Calculated properties

With r2SCAN+rVV10, we obtain for yttrium metaborate [C2, No. 5] a calculated E_gap of 5.62 eV. Calculations on Ba6RuNb9O30 [Cmm2, No. 35] with r2SCAN yield an enthalpy of formation of -3.00 eV per atom. Calculations on BaCoO2 [I-42d, No. 122] with r2SCAN yield a net spin moment of 0.00 μB/atom. In the lab, CuS (P63/mmc) shows a cohesive energy of 670.2 kJ/mol (298 K). In the lab, CuS (covellite, P63/mmc) shows a density of 4.671 g/cm³ (synthetic material, specific gravity). With r2SCAN+rVV10, we obtain for CuS [R-3m] a theoretical density of 4.74 g cm⁻³, a cohesive energy per atom of 3.89 eV per atom and a DOS(E_F) of 0.602 per eV per atom. Calculations on BaZnO [I4/mmm, No. 139] with r2SCAN yield a volume of 19.3 Å³/atom. With r2SCAN, we obtain for B46C13 [P1, No. 1] an enthalpy of formation of -0.10 eV per atom. Calculations on YBi2SbTe6 [C2/m, No. 12] with r2SCAN+rVV10 yield an enthalpy of formation of -0.58 eV per atom. With r2SCAN+rVV10, we obtain for RhZrTe4 [Pmn2_1, No. 31] a theoretical density of 7.03 g cm⁻³, an energy relative to competing phases of 31 meV atom⁻¹, a cohesive energy per atom of 4.37 eV per atom and a DOS(E_F) of 0.31 per eV per atom. Calculations on Mg2MnWN4 [Pmn2_1, No. 31] with r2SCAN yield a theoretical density of 5.54 g cm⁻³, an energy relative to competing phases of 50 meV atom⁻¹ and a cohesive energy per atom of 5.14 eV per atom. With r2SCAN+U, we obtain for Cs2BiCu3F11 [Pm, No. 6] (remark: the magnetic order is undecided) a largest local moment of 0.81 Bohr magnetons, a saturation magnetization of 0.00 T and an energy by which FM order is favored over the best competing order of -13 meV per magnetic atom. Calculations on La4Ti2TcO12 [R-3, No. 148] with r2SCAN+U yield a net spin moment of 0.00 μB/atom. Calculations on ZrW2N4 [P-31m, No. 162] with r2SCAN+rVV10 yield a theoretical density of 10.79 g cm⁻³, a cohesive energy per atom of 7.08 eV per atom and a DOS(E_F) of 0.054 per eV per atom. Calculations on Er2MoO5 [P4/m, No. 83] with HSE06 (remark: 4f levels left out) yield a calculated E_gap of 1.35 eV. With r2SCAN, we obtain for Cu2RuO3 [P-1, No. 2] a largest local moment of 0.64 Bohr magnetons, a saturation magnetization of 0.00 T and an energy by which FM order is favored over the best competing order of -6 meV per magnetic atom. Calculations on LiB2C5N [Amm2, No. 38] with r2SCAN yield a net spin moment of 0.00 μB/atom. With r2SCAN+U, we obtain for YNiCoO4 [P2_1/c, No. 14] a theoretical density of 6.41 g cm⁻³ and an energy relative to competing phases of 83 meV atom⁻¹.